Simulation summary

Compound  Space group  Method  Remark  Formation enthalpy [eV atom⁻¹]
SnGeSe₄  P1  WC  doubtful: it includes the strain energy of another functional's geometry  -0.19
Pu2Rh2In  P4/mbm  DFT-PBEsol  -  -0.59